Compound; Case; Method; Remark; Direction-averaged linear strain of the lattice at zero stress [%]; Relative change in lattice parameter c on relaxing the cell [%]; Strain normal to the c axis if the cell were allowed to relax [%]; Δa/a per unit doping concentration [Å3]; Calculated band gap change due to dopant-induced lattice strain alone [eV]
hexagonal SiC (4H, P6₃mc) with 3.0×10²¹ Zn atoms/cm³ occupying 6.25% of the Si positions; periodic array of neutral dopants, hexagonal site next to 4 C, undoped r2SCAN lattice, site symmetry 3m; r²SCAN; "not checked against measurements; another form is close in energy, and other methods may prefer it"; 0.433; 0.936; 0.181; 1.43; -0.038
2H-MoS2 (P63/mmc) substitutionally doped with antimony to 7.7×10²⁰ cm⁻³ (2.08% of the sulfur sites); bulk layered material, neutral dopants in a periodic supercell, r2SCAN+rVV10 lattice constants of the pristine host; r2SCAN+rVV10; not checked against measurements; 0.166; -0.129; 0.314; 2.16; -0.012